1. rhombohedral Ga<sub>7</sub>P<sub>2</sub>As<sub>4</sub>Sb (R3m), Pb on the Ga site (site 3 of 7), 1 in 21: HISS (remark: doubtful) total spin moment per cell 1 μ_B
2. trigonal TaNbSi<sub>3</sub>C<sub>5</sub> (P3m1), neutral Ta-on-Nb antisite, 40-atom cell, from the pure elements: PET-OMat-S (machine-learned potential) formation enthalpy -0.24 eV
3. (101) tetragonal Sc<sub>4</sub>ZrAg surface (P4/mmm), 9.3 Å film: optB86b-vdW calculated E<sub>g</sub> 0.00 eV
4. CaNbO3 (Pnma), (100) surface, 5.6 Å film: PBEsol+DMFT max. long-lived d moment (PM state) 0.363 μ_B, largest instantaneous d-electron local moment 1.491 μ_B, mass enhancement factor 1.447
5. tetragonal Y<sub>2</sub>RuNi<sub>3</sub>P<sub>4</sub> (P-4m2), As on the P site (site 2 of 3), 1 in 16: PBEsol density of states N(E) averaged over approximately E<sub>F</sub> ± 0.4 eV 0.431 states/eV per atom
6. tetragonal Zr<sub>2</sub>Co<sub>2</sub>Au (P4/mbm): LDA (remark: doubtful: it includes the strain energy of another functional's geometry) formation energy -0.49 eV per atom
7. LiAuC2 (P-6m2), (11-20) surface, 13.1 Å film: HSE06 surface energy per unit area 0.24 J/m2
8. tetragonal LaRhAsO (P4/nmm), neutral vacancy on the As sublattice, 32-atom cell, from the pure elements: rMS-RPBEl (remark: doubtful: it includes the strain energy of another functional's geometry) formation enthalpy 1.97 eV
9. Ti2Cu3Si (P63/mmc): PBEsol v<sub>t</sub> (polycrystal) 3.701 km/s, Debye temperature from elastic constants 520.7 K
10. CaFe<sub>4</sub>Sb<sub>12</sub> skutterudite, neutral native Ca interstitial, 34-atom cell, from the pure elements: PBEsol formation enthalpy -0.20 eV
11. tetragonal Ba<sub>8</sub>SrCa<sub>3</sub>N<sub>4</sub>Bi<sub>4</sub> (I4/mmm): GAM formation energy -0.40 eV per atom
12. orthorhombic W<sub>3</sub>Ir<sub>2</sub>Ni (Amm2): r2SCAN cell volume per atom 14.5 Å^3/atom